DFT results

Within r²SCAN, MgFeGe [P4/nmm, tetragonal] is found to have a highest magnetic moment on any atom of 2.69 μB, a saturation magnetisation μ_0M_s of 0.61 T, a magnitude of the spin polarization at the Fermi level of 9 % and an energy change from FM to the most stable non-FM ordering of 6 meV per magnetic atom.